Calculated properties

We ran r2SCAN on Ti5Mg3 [Cmmm, #65] and found that its density is 3.509 g/cm³, its mean distance to the nearest neighbour is 2.830 Å, its lattice constant a is 8.027 Å, its lattice constant b is 9.003 Å, its lattice constant c is 4.090 Å and its mean distance from the Mg site to its 12 nearest neighbours is 2.994 Å.
When Ti2Pd2GaSb [Pmn21, #31] is calculated with HSE06, the density is 7.535 g/cm³ and the mean distance to the nearest neighbour is 2.560 Å.
We ran PBEsol on Ti2Fe2Rh2InAl [P-4m2] and found that its density is 8.487 g/cm³, its mean distance to the nearest neighbour is 2.580 Å, its lattice constant a is 4.239 Å, its lattice constant c is 6.043 Å and its mean distance from the In site to its 8 nearest neighbours is 2.645 Å.
We ran r2SCAN on Pb7Bi2 [P-31m] (-0.8% biaxial strain in the (0001) plane) and found that its density is 11.09 g/cm³ and its strain normal to the (0001) plane is 0.656 %.
When V6Pb2O [P-3m1, #164] is calculated with PBEsol, the density is 9.521 g/cm³, the mean distance to the nearest neighbour is 2.171 Å, the lattice constant a is 5.772 Å, the lattice constant c is 4.449 Å and the mean distance from the V site to its first shell of neighbours is 1.983 Å.
We ran PBEsol on Pd5PbGe [P4/mmm, #123] and found that its density is 11.87 g/cm³, its mean distance to the nearest neighbour is 2.585 Å, its lattice constant a is 4.016 Å, its lattice constant c is 7.047 Å and its mean distance from the Pd site to its first shell of neighbours is 2.713 Å.
We ran r2SCAN on TiNbAlC [P-3m1] (P-3m1 order with 17% unlike pairs) and found that its density is 5.260 g/cm³, its mean distance to the nearest neighbour is 2.323 Å, its lattice constant a is 3.072 Å and its lattice constant c is 27.78 Å.
We ran PBEsol on SiGe2 [Fddd, #70] and found that its density is 5.521 g/cm³, its mean distance to the nearest neighbour is 2.653 Å, its lattice constant a is 5.515 Å, its lattice constant b is 8.159 Å, its lattice constant c is 9.269 Å and its mean distance from the Si site to its 10 nearest neighbours is 2.879 Å.
We ran r2SCAN on IrAg2Cu2Al5 [Cm, #8] and found that its density is 7.185 g/cm³, its mean distance to the nearest neighbour is 2.529 Å, its lattice constant a is 12.57 Å, its lattice constant b is 4.169 Å, its lattice constant c is 7.047 Å and its β of the conventional cell is 123.1 °.
We ran r2SCAN on Au2InSb [P-1, #2] and found that its density is 11.82 g/cm³, its mean distance to the nearest neighbour is 2.804 Å, its lattice constant a is 7.248 Å, its lattice constant b is 7.303 Å and its lattice constant c is 7.768 Å.
We ran r2SCAN on VIr4Fe3 [I4/mmm, #139] (remark: not the ground state; doubtful) and found that its density is 15.18 g/cm³, its mean distance to the nearest neighbour is 2.620 Å, its lattice constant a is 3.940 Å, its lattice constant c is 13.92 Å and its mean distance from the Fe site to its 12 nearest neighbours is 2.680 Å.
We ran r2SCAN on Y5SiSe4 [I4/m, #87] and found that its density is 5.395 g/cm³, its mean distance to the nearest neighbour is 2.834 Å, its lattice constant a is 9.177 Å, its lattice constant c is 5.764 Å and its mean distance from the Si site to its 4 nearest neighbours is 2.783 Å.
When Cd3PbSeTe3 [P3m1, #156] is calculated with PBEsol, the density is 5.950 g/cm³, the mean distance to the nearest neighbour is 2.791 Å, the lattice constant a is 4.519 Å, the lattice constant c is 15.88 Å and the mean distance from the Pb site to its 4 nearest neighbours is 3.113 Å.
When Pt2ZnSn4 [R-3m] is calculated with r2SCAN, the density is 10.12 g/cm³, the mean distance to the nearest neighbour is 2.700 Å, the lattice constant a is 4.455 Å, the lattice constant c is 26.65 Å and the mean distance from the Zn site to its 8 nearest neighbours is 2.844 Å.
When RbPrCdSe3 [Cmcm, #63] is calculated with PBEsol, the density is 5.227 g/cm³, the mean distance to the nearest neighbour is 2.807 Å, the lattice constant a is 4.319 Å, the lattice constant b is 15.13 Å, the lattice constant c is 11.20 Å and the mean distance from the Rb site to its 13 nearest neighbours is 3.841 Å.
When Pt3Co4Ni [Pm] is calculated with PBEsol, the density is 14.78 g/cm³, the mean distance to the nearest neighbour is 2.465 Å, the lattice constant a is 5.216 Å, the lattice constant b is 2.627 Å, the lattice constant c is 7.212 Å and the β of the conventional cell is 90.19 °.
When Pb2Hg2SSe3 [P3m1, #156] is calculated with PBEsol, the density is 6.992 g/cm³, the mean distance to the nearest neighbour is 2.695 Å, the lattice constant a is 4.272 Å, the lattice constant c is 16.30 Å and the mean distance from the Pb site to its 4 nearest neighbours is 2.940 Å.
We ran r2SCAN on Sc4YN5 [I4/m, #87] and found that its density is 4.634 g/cm³, its mean distance to the nearest neighbour is 2.230 Å, its lattice constant a is 7.258 Å, its lattice constant c is 4.609 Å and its mean distance from the Y site to its 6 nearest neighbours is 2.344 Å.
When Mn4CrSi3 [I4/mcm, #140] is calculated with r2SCAN (remark: doubtful), the density is 6.000 g/cm³, the mean distance to the nearest neighbour is 2.405 Å, the lattice constant a is 9.208 Å, the lattice constant c is 4.648 Å and the mean distance from the Mn site to its 15 nearest neighbours is 2.740 Å.
When U2Zr [P6/mmm, #191] is calculated with r2SCAN, the density is 15.30 g/cm³, the mean distance to the nearest neighbour is 2.873 Å, the lattice constant a is 4.928 Å, the lattice constant c is 2.928 Å and the mean distance from the Zr site to its 14 nearest neighbours is 3.161 Å.
We ran PBEsol on PdNi5 [C2/m, #12] (ferromagnetic (010) planes stacked antiferromagnetically) and found that its density is 9.959 g/cm³ and its mean distance to the nearest neighbour is 2.447 Å.
We ran r2SCAN on Ca2ZnWO6 [I4/m, #87] and found that its density is 5.986 g/cm³, its mean distance to the nearest neighbour is 2.032 Å, its lattice constant a is 5.467 Å, its lattice constant c is 7.898 Å and its mean distance from the Ca site to its 12 nearest neighbours is 2.771 Å.
We ran r2SCAN+rVV10 on Ga2Ge3S3Te3 [R3m] and found that its density is 5.414 g/cm³, its mean distance to the nearest neighbour is 2.611 Å, its lattice constant a is 3.866 Å, its lattice constant c is 59.45 Å and its mean distance from the Ga site to its first shell of neighbours is 2.686 Å.
When TaVCo3Cu [R3m, #160] is calculated with r2SCAN (remark: doubtful: the cells may be in different spin or electronic states, so their differences needn't come from the stated change), the density is 10.88 g/cm³, the mean distance to the nearest neighbour is 2.419 Å, the lattice constant a is 4.716 Å, the lattice constant c is 11.22 Å and the mean distance from the V site to its 16 nearest neighbours is 2.771 Å.
When ordered Si0.1Ge0.9 [I-4m2, #119] is calculated with r2SCAN, the density is 5.029 g/cm³, the mean distance to the nearest neighbour is 2.441 Å, the lattice constant a is 3.996 Å, the lattice constant c is 28.20 Å and the mean distance from the Si site to its 4 nearest neighbours is 2.417 Å.
We ran r2SCAN on antiperovskite Sc3InN [Pm-3m] (+0.5% uniaxial strain along [001]) and found that its density is 4.910 g/cm³, its mean distance to the nearest neighbour is 2.417 Å, its shortest distance from Sc to its first shell of neighbours is 2.230 Å, its longest distance from Sc to its first shell of neighbours is 2.243 Å and its mean transverse strain is -0.096 %.
When CoNiAlSi2 [P21/m, #11] is calculated with r2SCAN, the density is 5.440 g/cm³ and the mean distance to the nearest neighbour is 2.266 Å.
When GaAl3BAs5 [R3m, #160] (R3m-type order, 7% pairs of dissimilar atoms) is calculated with HSE06, the density is 4.232 g/cm³, the mean distance to the nearest neighbour is 2.338 Å, the lattice constant a is 3.892 Å and the lattice constant c is 96.19 Å.
When ScSb [P4/mmm] is calculated with PBEsol, the density is 6.154 g/cm³, the mean distance to the nearest neighbour is 3.089 Å, the lattice constant a is 3.428 Å, the lattice constant c is 3.828 Å and the mean distance from the Sc site to its 12 nearest neighbours is 3.202 Å.
We ran r2SCAN+rVV10 on AlGeTe3 [P-31m] and found that its density is 5.356 g/cm³, its mean distance to the nearest neighbour is 2.594 Å, its lattice constant a is 6.938 Å, its lattice constant c is 7.176 Å and its mean distance from the Al site to its 6 nearest neighbours is 2.839 Å.
We ran r2SCAN on NbAsO5 [P4/nmm, #129] and found that its density is 4.509 g/cm³, its mean distance to the nearest neighbour is 1.708 Å, its lattice constant a is 6.698 Å, its lattice constant c is 4.068 Å and its mean distance from the As site to its 4 nearest neighbours is 1.680 Å.
When Li2SnGeO4 [Cm, #8] is calculated with PBEsol, the density is 4.638 g/cm³, the mean distance to the nearest neighbour is 1.873 Å, the lattice constant a is 7.228 Å, the lattice constant b is 7.392 Å, the lattice constant c is 4.878 Å and the β of the conventional cell is 132.3 °.